Simulation summary

## Si2ON2 [Cmc21], F on N's site
hybrid DFT (HSE06) results
minimum F–Si interatomic distance in charge state -2: 1.92 Å
off-centre displacement of the F atom at charge -2: 1.92 Å

## Ru(0001) with one hcp-bound O atom per four top-layer Ru atoms (2×2 periodicity), O atom (in Cl3MoO; bonded to Mo) of reacted MoOCl4 (split into Cl3MoO (on O and Ru) and Cl (on Ru)), θ = 0.99 nm⁻²
r2SCAN on r2SCAN+rVV10 geometries results
remark: other products may be lower
Bader charge on O in the ground state: -0.76 e
atoms-in-molecules (AIM) charge on O with the core vacancy present and its charge counted: -0.56 e
adsorbate Bader electron gain in the core-hole state (overstates charge transfer): 0.88

## reaction [Ga(H2O)6]³⁺ + C2H4NO2⁻ ⇌ [Ga(C2H4NO2)(H2O)4]²⁺ + 2 H2O in aqueous solution, ligand, in any protonation state: acetohydroxamate
PBE0-D3(BJ)/SMD//B3LYP-D4 with 12 explicit outer waters results
remark: the same calculation in ωB97M-V/SMD missed its lab check; the method's mean absolute error on like measurements is 2.2 log units
binding constant expressed as log10 K at 25 °C: 13.4

## the reaction W(CH3)* → W* + CH3* on Si-terminated tetragonal WSi2(112)
optB88-vdW//rev-vdW-DF2 results
remark: the same calculation in rev-vdW-DF2 missed its lab check; the saddle has no imaginary mode on a rigid slab; an earlier saddle may be higher
barrier height from the adsorbed reactant to the transition state: 0.36 eV

## contact between two silicon-terminated (111) faces of fluorite-phase CoSi2 with 8.2 carbon atoms per square nanometer in between, sequence from the lowest layer up, close-packed rows parallel, top and bottom leads aligned
DFT (PBEsol) results
remark: the same calculation in r2SCAN missed its lab check; an idealized interface
interface-stack work of separation, weakest plane: 2.90 J/m^2

## InGaZnO4 quenched into the amorphous state at 270 K ps⁻¹, In atom (bonded to 6 O at 2.07 to 2.55 Å), pristine, quenched model 3
HSE06 on r2SCAN geometries results
remark: such values missed their lab check, which had only other elements; a learned potential made the glass; the sign means little, as η is near 1
QCC C_Q for In-115: 266 MHz

## second transition state of Al-N bond breaking during aqueous etching of AlN with H3PO4 (modeled by the Al(OH)2(H2O)-NHAl(OH)2(H2O) cluster), 3 further explicit waters, etchant at 1 mol/L, a path on which the metal first binds the new group; at this point: Al-N breaks
B3LYP-D4/C-PCM results
aluminum–nitrogen separation along the bond to the leaving group: 3.097 Å
imaginary frequency magnitude: 94 cm^-1

## pristine (0001) facet of α-phase Al2O3, surface Al atom (bonded to 5 O; 0.7 Å below the adsorbate-free surface's top heavy atom) beside reacted SiH2 (split into Si (on O) and 2 × H (on Al)), θ = 0.73 nm⁻²
PBEsol ΔSCF on r2SCAN+rVV10 geometries results
remark: its lab check passed, but had no case like this; other products may be lower
Al 2p3/2 relative binding energy (substrate line set to zero): 0.10 eV

## aqueous C5H7NO4²⁻, singlet; ligand, in any protonation state: L-glutamate
ωB97M-V/SMD//B3LYP-D4 with no outer waters results
IAO charge on the most negative donor atom: -0.79 e
intrinsic atomic orbital (IAO) charge of the most positive hydrogen: 0.292 e

## 3-atom Sn cluster on the bare, p(2×2)-reconstructed Si(100) surface with buckled dimers, most stable configuration found, no reaction with the surface
rev-vdW-DF2 results
remark: the same calculation in r2SCAN+rVV10 missed its lab check; may include a change of the surface itself
energy gain per atom on clustering of isolated adatoms (positive if clustering is favorable): 0.45 eV
adatom detachment energy (one atom, final state an isolated adatom): 0.66 eV

## the gas-phase reaction GeH2Br2 → GeH2Br + Br
ωB97M(2)//PBE0-D3(BJ) results
bond-breaking enthalpy at 298 K: 337.7 kJ mol⁻¹

## [CaCl(OH)(H2O)5] dissolved in water, distorted pentagonal bipyramidal, singlet
B3LYP-D4/C-PCM with no outer waters results
interatomic distance between bonded calcium and chlorine atoms: 2.691 Å
d_min(Ca–OH2): 2.410 Å
longest Ca–OH2 bond length: 2.535 Å
length of the Ca–O(H) bond: 2.414 Å

## neutral Al atom interacting with a neutral Xe atom in vacuum, spin treatment: unrestricted, state: lowest found
scalar-relativistic r2SCAN results
⟨S²⟩ at 0.6 Å: 0.75
⟨S²⟩ at 0.7 Å: 0.79
⟨S²⟩ at 0.8 Å: 0.89
⟨S²⟩ at 0.9 Å: 0.94
⟨S²⟩ at 1 Å: 0.87
⟨S²⟩ at 1.1 Å: 0.82

## V_O + H + F complex near the a-Al2O3/a-InGaZnO4 interface, a-InGaZnO4 side of interface 1, d = 6.4 Å
DFT (r2SCAN) results
remark: one site in one model; shallow levels aren't counted
stable charge state q for any EF in the a-InGaZnO4 gap: 2 e

## gas-phase dissociative ionization e⁻ + ZnMe(nBu) → Zn(nBu) + CH3⁺ + 2 e⁻
CCSD(T)//ωB97X-D3(BJ) results
remark: not checked against measurements
0 K thermochemical limit for the reaction: 12.98 eV

## wurtzite ZnO [P63mc], Na on Zn's site next to a vacancy of O, in its lowest form at each charge
DD-r2SCAN results
remark: not checked against measurements
relaxation volume (charge state +1, electron reservoir at the VBM): 13.1 Å3
relaxation volume in charge state +1 with the Fermi level at the conduction band minimum: 15.6 Å3
sensitivity of the defect formation energy to biaxial tensile strain in the (001) plane, charge state +1, electron chemical potential at the VBM: -169 meV/%
strain derivative of the defect formation energy for uniaxial stress along [100] (tensile strain positive), charge state +1, EF at the VBM, minimum over defect orientations: -49 meV/%
maximum strain derivative of the defect formation energy over orientations, uniaxial tension along [100], charge state +1, Fermi level at the VBM: -45 meV/%